| Compound | Symmetry | System | Method | Ionisation energy [eV] |
|---|---|---|---|---|
| rhombohedral La2GeI2 | R-3m | 2D sheet, 1 layer thick | HSE06 | 5.09 |
| monoclinic Li2Ta3N5 | C2/m | (1 1 0) surface plane, 7.7-Å-thick slab | HSE06 | 3.09 |
| tetragonal Mg2AgAlSe4 | I-42m | (1 0 0) surface plane, 14.9-Å-thick slab | PBEsol | 5.94 |
| trigonal CsPdO6I | P312 | (11-20) surface plane, 7.7-Å-thick slab | HSE06 | 7.11 |
| orthorhombic TlI3 | Pnma | (0 0 1) surface plane, 19.1-Å-thick slab | PBEsol | 6.09 |
| monoclinic CoPS | P21/c | (0 1 0) surface plane, 13.4-Å-thick slab | r2SCAN | 5.13 |
| orthorhombic Mg3SSe2 | Immm | (1 0 0) surface plane, 5.7-Å-thick slab | EV93 | 4.29 |
| BeZnTe2 | Cm | (010) surface, 4.1 Å film | r2SCAN | 5.74 |
| orthorhombic Hf2N2Se | Immm | (0 1 0) surface plane, 12.3-Å-thick slab | PBEsol | 5.28 |
| trigonal InAlBP3 | P3m1 | (11-20) surface plane, 3.7-Å-thick slab | PBEsol | 5.59 |
| CaMgSbI | - | 2D sheet | PBEsol+D3(BJ) | 5.20 |
| Mg2CdZnTe4 | R3m | (11-20) surface, 6.7 Å film | HSE06 | 5.97 |